With hybrid DFT (HSE06), we obtain for K4ZnSeS2 [P-1] (temperature: 200) a c-axis lattice thermal conductivity at 200 K from the Boltzmann transport equation with HSE06 of 0.51 W/m-K.